Simulation summary

Calculations on iron in an interstitial position in t-ZrO2 with r2SCAN meta-GGA yield a nearest-neighbour Fe–O distance, charge state -1 of 2.04 angstrom and a nearest-neighbour Fe–O distance, charge state -2 of 1.93 angstrom.
With r2SCAN meta-GGA, we obtain for iron in an interstitial position in ordered Hf0.5Zr0.5O2 [P2_1, No. 4] (chemically ordered alloy) a nearest-neighbour Fe–O distance, charge state +5 of 1.81 angstrom, a nearest-neighbour Fe–O distance, charge state +4 of 1.82 angstrom, a nearest-neighbour Fe–O distance, charge state +3 of 1.84 angstrom, a nearest-neighbour Fe–O distance, charge state +1 of 1.91 angstrom, a nearest-neighbour Fe–O distance, charge state -1 of 1.93 angstrom and a nearest-neighbour Fe–O distance, charge state -2 of 1.89 angstrom.
Calculations on iron in an interstitial position in Dy2O3 [Ia-3, No. 206] with HSE06 hybrid DFT yield a nearest-neighbour Fe–O distance, charge state +3 of 1.84 angstrom, a nearest-neighbour Fe–O distance, charge state +2 of 2.06 angstrom, a nearest-neighbour Fe–O distance, charge state +1 of 2.26 angstrom, a nearest-neighbour Fe–O distance, charge state 0 of 2.32 angstrom and a nearest-neighbour Fe–O distance, charge state -1 of 1.98 angstrom.
Calculations on an iron dopant on a lead site in tetragonal PbTiO3 [P4mm, No. 99] with DD-RSH-CAM yield a nearest-neighbour Fe–O distance, charge state +1 of 1.92 angstrom, a Fe off-site displacement, q = +1 of 0.93 angstrom, a nearest-neighbour Fe–O distance, charge state 0 of 2.02 angstrom, a Fe off-site displacement, q = 0 of 0.85 angstrom, a nearest-neighbour Fe–O distance, charge state -2 of 2.00 angstrom and a Fe off-site displacement, q = -2 of 1.02 angstrom.